{"compound": "La4Te3S", "space_group": "R-3m", "method": "r2SCAN+rVV10", "width of the hyperbolic range of photon energy [eV]": 0.00, "chroma C*": 11, "lightness L*": 51, "redness a*": 6, "yellowness b*": 10, "least plasma energy over polarisations [eV]": 2.46}
{"compound": "ThTaN3", "space_group": "Pnma, orthorhombic", "method": "r2SCAN meta-GGA", "formation energy [eV per atom]": -1.7}